| Formula | Space group | Functional | Remark | me* [m0] |
|---|---|---|---|---|
| ZrSiO4 (zirconium silicate) | P-6m2 | r2SCAN | - | 0.67 |
| Zr3HfS8 | P-4m2 | PBEsol | doubtful | 0.24 |